First-principles data

crystal & system & functional & shortest adsorbate–surface H–Cu distance [Å] & largest change in Al-C bond length on adsorption [Å] & largest change in C-H bond length on adsorption [Å] & largest change in C-O bond length on adsorption [Å] \\
\hline
[AlMe2(OiPr)]2 adsorbed on bare Cu(111) & adsorbed without dissociation, 0.67/nm² & r²SCAN+rVV10 & 2.05 & 0.016 & 0.016 & 0.012 \\